Computed values

SrCuScN (strontium copper scandium nitride) in No. 129; DFT (r2SCAN); electronic density of states near the Fermi level (within about 0.4 eV) 0.346 states/eV per atom
intermetallic SrAu2ZnGa in No. 119; hybrid DFT (HSE06); electronic density of states near the Fermi level (within about 0.4 eV) 0.408 states/eV per atom
intermetallic Mg6YTi in No. 123, neutral V(Ti), periodic cell with 32 atoms; SOGGA; electronic density of states near the Fermi level (within about 0.4 eV) 0.908 states/eV per atom; spin polarization P close to the Fermi level 3.16 %; total spin moment m_s of the cell 2.493 Bohr magnetons; max. atomic spin moment m_s 1.152 Bohr magnetons
intermetallic La2PtPd5 in No. 55; SOGGA; electronic density of states near the Fermi level (within about 0.4 eV) 0.431 states/eV per atom
intermetallic Ti4MoAl3 in No. 123, neutral V(Ti), periodic cell with 32 atoms; DFT (PBEsol); electronic density of states near the Fermi level (within about 0.4 eV) 0.679 states/eV per atom
Sc2SbBi in No. 57; DFT (r2SCAN); electronic density of states near the Fermi level (within about 0.4 eV) 0.236 states/eV per atom
CsCl-type VRu, As(V), 1 out of 16; DFT (PBEsol); electronic density of states near the Fermi level (within about 0.4 eV) 1.381 states/eV per atom; spin polarization P close to the Fermi level 6.45 %; total spin moment m_s of the cell 2.371 Bohr magnetons; max. atomic spin moment m_s 0.691 Bohr magnetons
intermetallic TiTaCu in No. 129, neutral V(Ti), periodic cell with 24 atoms; vdW-DF2; electronic density of states near the Fermi level (within about 0.4 eV) 0.946 states/eV per atom
Ti3Ir2NiAl3 in P-62m, neutral Al-on-Ti antisite, 27-atom cell; hybrid DFT (HSE06) (remark: doubtful: the average over energy may be far from the value at the Fermi level itself, and can even change the other way); electronic density of states near the Fermi level (within about 0.4 eV) 0.262 states/eV per atom
intermetallic Y2IrPd3Ga4 in No. 115; r2SCAN+SOC; electronic density of states near the Fermi level (within about 0.4 eV) 0.504 states/eV per atom
intermetallic Co2Ni3Al3 in No. 38; SOGGA11; electronic density of states near the Fermi level (within about 0.4 eV) 0.789 states/eV per atom; spin polarization P close to the Fermi level -27.87 %; max. atomic spin moment m_s 0.655 Bohr magnetons
intermetallic MgZr3Rh4 in No. 166; optB86b-vdW; electronic density of states near the Fermi level (within about 0.4 eV) 0.783 states/eV per atom
intermetallic VCr2Co5 in No. 139; SOGGA11; electronic density of states near the Fermi level (within about 0.4 eV) 1.303 states/eV per atom
intermetallic Zn2Ga in No. 139, In(Ga), 1 out of 9; DFT (PBEsol); electronic density of states near the Fermi level (within about 0.4 eV) 0.271 states/eV per atom
intermetallic Ti3Bi in No. 15; DFT (PBEsol); electronic density of states near the Fermi level (within about 0.4 eV) 1.067 states/eV per atom
intermetallic Mg7Y3Ru in No. 194, Ir(Ru), 1 out of 4; hybrid DFT (HSE06); electronic density of states near the Fermi level (within about 0.4 eV) 0.526 states/eV per atom